According to DD-PBE0 on HSE06 geometries, an O dopant on a N site adjacent to a C dopant on a Si site (ON–CSi) in beta-Si3N4 (space group #176) (charge 0, spin 1/2, on the N site with 3 Si at a mean 1.73 Å, about Cs symmetry, nucleus: N with 1 C at 1.46 Å and 2 Si at 1.76 to 1.78 Å, 1.46 Å from the atom with the most spin, mean of 2 alike) has an isotropic hyperfine parameter A_iso of ¹⁴N of 5.15 MHz, a ¹⁴N anisotropic hyperfine constant b (A∥ = a + 2b) of 2.66 MHz and a site spin magnetisation (Voronoi-cell integration) of 0.054 electrons.